First-principles data

With PET-MAD-S 1.6 (machine-learned potential), we obtain for trigonal Pb₂CdSe₂Te (No. 164) an elastic constant C44 of 26.79 GPa, a Poisson's ratio (Hill average) of 0.330, a longitudinal speed of sound in a polycrystal of 3.091 km/s, a transverse speed of sound in a polycrystal of 1.558 km/s and an elastic Debye temperature of 169.6 K.
Calculations on tetragonal FeCuC₅N₆O (No. 107) (biaxially strained by -1.2% in the (001) plane) with HSE yield a magnetic moment of 0.1 μB per atom.
Calculations on WC-type ZrSe with HISS yield a lowest optical phonon at the zone centre (negative if imaginary) of 244.8 cm⁻¹.
With GGA-PBEsol, we obtain for tetragonal WRu₂Ni (No. 123) (+2% strain applied along the [001] axis) (remark: without LO-TO splitting) a highest zone-center phonon of 232 cm⁻¹.
Calculations on rhombohedral LiSnAs (No. 166) (biaxially strained by -3% in the (101̄0) plane) with LAK yield a volume of 23 Å³ per atom.
With GGA-PBEsol, we obtain for orthorhombic Fr₂Mn₂BrCl₅ (No. 38) (remark: not the ground state; without LO-TO splitting) a highest zone-center phonon of 269 cm⁻¹.
With MS-B86bl, we obtain for tetragonal Ta₂CuAl (No. 139) a volume of 16 Å³ per atom.
With HSE, we obtain for orthorhombic Y₃Au₃Ag₃Al₂Ga (No. 44) (+1.2% strain applied along the [001] axis) a calculated band gap of 0.0 eV.